crystal & space group & functional & result \\
\hline
SrCu2 & I41/amd, tetragonal & DFT (PBEsol) & lowest Γ-point phonon frequency excluding acoustic modes (imaginary reported as negative) 88.53 cm-1; ab-plane electron-phonon resistivity at 300 K 16.51 micro-ohm cm; phonon contribution to the c-axis resistivity at 300 K 8.170 micro-ohm cm; electron-phonon coupling constant λ 0.201; electron mean free path at 300 K 15.23 nm \\
Ge3Sn2C3 & Fmm2, orthorhombic & r2SCAN meta-GGA & lowest Γ-point phonon frequency excluding acoustic modes (imaginary reported as negative) 113.6 cm-1 \\